## PtCuAl3 (P-3m1), neutral Cu-site vacancy, relative to the pure elements, supercell of 30 atoms
LAK results
remark: doubtful: it includes the strain energy of another functional's geometry
energy of formation: 0.83 eV

## YLuCl6, S substituting for Cl in a sheet, 1 in 24
HSE03 results
theoretical largest eigenvalue gap in the neighborhood of the Fermi level: 3.138 eV
theoretical E_gap (HOMO-LUMO): 2.189 eV
total spin magnetic moment of the cell: 1 μ_B
max. atomic spin moment m_s: 0.524 μ_B

## Ge3AsP2, 2D sheet
GGA-PBE results
mixing energy relative to isostructural GeP and GeAs sheets: 3.942 meV per atom

## Sc3HfZr2FeTe2 (Pm)
GGA-PBEsol results
remark: doubtful: it includes the strain energy of another functional's geometry
heat of formation: -0.63 eV/atom

## V (Im-3m), (110)-oriented surface, d_slab = 12.7 Å
GGA-PBE results
surface energy: 2.37 J/m²
experimental value: V (bcc, Im-3m): mean surface energy = 2.5 J/m²

## Sc2TiSiO7 (Cm), (010) surface, 8.7 Å film
MACE-MPA-0+D3(BJ) (machine-learned potential) results
surface energy: 1.56 J/m²

## AlBAs2 (R3m)
SevenNet-l3i5 (machine-learned potential) results
mean atomic volume: 18.9 A^3/atom

## gamma′-Fe4C
GGA-PBE results
cell length a: 3.765 Å
ρ: 7.322 g/cm³
mean nearest-neighbour (NN) spacing: 2.039 Å
average bond length from C to its 6 closest atoms: 1.883 Å